Calculated properties

Crystal	Space group	System	Method	Remark	Total magnetic moment per atom [Bohr magnetons per atom]
V4Pd	Fmmm	(100) surface, 6.1 Å film	r²SCAN	doubtful	0.4